Simulation summary

With r²SCAN, we obtain for orthorhombic BH₄Li in Pnma a magnitude of e²qQ/h at the B site of 0.121 MHz and a highest ν_NQR(B) of 0.060 MHz. With r²SCAN, we obtain for tetragonal CuRh₂Zn₃ in P4/mmm an electric field gradient V_zz at Rh of 0.45 ×10²¹ V/m², an asymmetry parameter of the electric field gradient at Rh of 0.00, an electric field gradient V_zz at Cu of -4.53 ×10²¹ V/m², an asymmetry parameter of the electric field gradient at Cu of 0.00, a magnitude of e²qQ/h at the Cu site of 24.1 MHz and a highest ν_NQR(Cu) of 12.1 MHz.